Simulation summary

We ran LDA on titanium molybdenum telluride (TiMoTe4) in P-6m2 (at a (0001) biaxial strain of +1.5%) and found that its near-Fermi-level density of states (DOS, window half-width ≈ 0.4 eV) is 0.382 states/eV per atom. When neutral thallium on the palladium site (12-fold site) in palladium thallium arsenide (Pd5TlAs) in P4/mmm (28 atoms per supercell) is calculated with r²SCAN, the average outward movement of the atoms coordinating the defect site is 0.045 Å and the maximum atomic displacement in the host lattice is 0.139 Å.